Computed values

crystal  case  theory  remark  result
amorphous SiO2 with 4.1 OH per nm²  reaction Ru(PhEt)(Et-chd) → Ru(PhEt)* + Et-chd (Ru(PhEt)(Et-chd) = (1-ethyl-1,4-cyclohexadiene)(ethylbenzene)ruthenium) at a full inhibitor layer of (dimethylamino)trimethylsilane (bound by SiMe3(NMe2) + H* → SiC3H9* + C2H7N; 2.8 per nm²), less one molecule per cell,, 1.45 nm² cell, gas at 10 Pa  transition-state theory on optB88-vdW//r2SCAN+rVV10  not checked against measurements; a spectator ligand has slipped on or left its metal; from a constrained structure, not a true saddle; one patch of a glass that a learned potential made; the constraint may raise the top; the slab has a lower form; the true top may be higher; with estimated vibrations  log10(net TOF / s⁻¹) at 150 °C, without competing reactions -21.0; log10(net TOF / s⁻¹) at 250 °C, without competing reactions -17.4; log10(net TOF / s⁻¹) at 350 °C, without competing reactions -15.0
bare W(110)  reaction SiH(NMe2)3 → SiH(NMe2)2* + NMe2* (SiH(NMe2)3 = tris(dimethylamino)silane) at a full inhibitor layer of butanethiol (bound by BuSH → C4H9S* + ½ H2; 6.1 per nm²), less one molecule per cell,, 1.48 nm² cell, gas at 10 Pa  transition-state theory on r2SCAN+rVV10  not checked against measurements; from a constrained structure, not a true saddle; the final products' energy is unknown; the inhibitors move aside, over an unknown barrier; the reference layer relaxed to a lower form; with estimated vibrations  log10(net TOF / s⁻¹) at 150 °C, without competing reactions -52.1; log10(net TOF / s⁻¹) at 250 °C, without competing reactions -42.9; log10(net TOF / s⁻¹) at 350 °C, without competing reactions -36.7
clean (111) surface of copper  reaction Ru(chd)(CO)3 → Ru(CO)3* + chd* (Ru(chd)(CO)3 = tricarbonyl(1,3-cyclohexadiene)ruthenium) at a full inhibitor layer of acetylacetone (enol) (bound by Hacac → C5H7O2* + ½ H2; 2.7 per nm²), 1.48 nm² periodic slab, gas held at 10 Pa  transition-state theory on optB88-vdW//r2SCAN+rVV10  not checked against measurements; a by-product's leaving isn't counted; from a constrained structure, not a true saddle; the inhibitors move aside, over an unknown barrier; the product can fall back, so it assumes a further step that takes 1 s; with estimated vibrations  log10(net TOF / s⁻¹) at 150 °C, without competing reactions -5.0; log10(net TOF / s⁻¹) at 250 °C, without competing reactions -6.2; log10(net TOF / s⁻¹) at 350 °C, without competing reactions -7.2
amorphous HfO2 with 6.7 OH per nm²  reaction Hf(NMe2)4 → HfC8H24N4(H)* (in which the surface's O-H bond parts, with what it took from the surface in brackets; Hf(NMe2)4 = tetrakis(dimethylamido)hafnium) at a full inhibitor layer of butyltrihydroxysilane (bound by Si(nBu)(OH)3 + OH* → SiC4H11O3* + H2O; 4.2 per nm²), 1.19 nm² cell, gas at 10 Pa  transition-state theory on ωB97M-V//r2SCAN+rVV10  not checked against measurements; from a constrained structure, not a true saddle; one patch of a glass that a learned potential made; the product can fall back, so it assumes a further step that takes 1 s; the reference layer relaxed to a lower form; the top may be a constrained point on the way into the layer; with estimated vibrations  log10(net TOF / s⁻¹) at 150 °C, without competing reactions -7.0; log10(net TOF / s⁻¹) at 250 °C, without competing reactions -9.4; log10(net TOF / s⁻¹) at 350 °C, without competing reactions -11.2
pristine (100) surface of TiN  reaction Ru(EtCp)(NC4H4) → C11H12NRu* + H* (by C-H scission, on the surface's metal atoms; Ru(EtCp)(NC4H4) = (ethylcyclopentadienyl)(pyrrolyl)ruthenium) at a full inhibitor layer of aniline (bound by aniline → C6H6N* + ½ H2; 4.5 per nm²), 1.78 nm² periodic slab, gas held at 10 Pa  transition-state theory on rev-vdW-DF2//r2SCAN+rVV10  not checked against measurements; from a constrained structure, not a true saddle; its electronic state is in doubt; the final products' energy is unknown; the inhibitors move aside, over an unknown barrier; with estimated vibrations  log10(net TOF / s⁻¹) at 150 °C, without competing reactions -51.8; log10(net TOF / s⁻¹) at 250 °C, without competing reactions -42.1; log10(net TOF / s⁻¹) at 350 °C, without competing reactions -35.5
clean (0001) surface of ruthenium  reaction TiI4 → TiI3* + I* at a full inhibitor layer of butanethiol (bound by BuSH → C4H9S* + ½ H2; 5.7 per nm²), 1.57 nm² periodic slab, gas held at 10 Pa  transition-state theory on r2SCAN+rVV10  not checked against measurements; from a constrained structure, not a true saddle; its electronic state is in doubt; the final products' energy is unknown; the inhibitors move aside, over an unknown barrier; the top may be a constrained point on the way into the layer; with estimated vibrations  log10(net TOF / s⁻¹) at 250 °C, without competing reactions -30.0; log10(net TOF / s⁻¹) at 400 °C, without competing reactions -23.6; log10(net TOF / s⁻¹) at 550 °C, without competing reactions -19.4